Simulation summary

With ωB97X-D3(BJ), we obtain for gaseous PBr⁻ (doublet, anion of: phosphorus monobromide) a zero-point energy of 0.021 eV and a harmonic wavenumber of 345 cm-1.

With ωB97X-D3(BJ), we obtain for gaseous BiS⁻ (triplet, anion of: bismuth monosulfide) a zero-point energy of 0.026 eV and a harmonic wavenumber of 412 cm-1.

Calculations on gaseous GeCl2(thf)⁺ (doublet, cation of: dichloro(tetrahydrofuran)germanium) with ωB97X-D3(BJ) yield a zero-point energy of 3.345 eV.

Calculations on gaseous SeI3 (name: selenium triiodide) with ωB97X-D3(BJ) yield a zero-point energy of 0.045 eV.

Calculations on gaseous RhO(OH)⁺ (doublet, cation of: hydroxooxorhodium) with ωB97X-D3(BJ) yield a zero-point energy of 0.428 eV.

With ωB97X-D3(BJ), we obtain for gaseous YI2⁻ (singlet, anion of: yttrium diiodide) a zero-point energy of 0.026 eV.

With ωB97X-D3(BJ), we obtain for gaseous Si(NMe2)(OEt) (name: (dimethylamido)(ethoxo)silicon) a zero-point energy of 4.221 eV.

Calculations on gaseous InHI (name: hydridoiodoindium) with ωB97X-D3(BJ) yield a zero-point energy of 0.141 eV.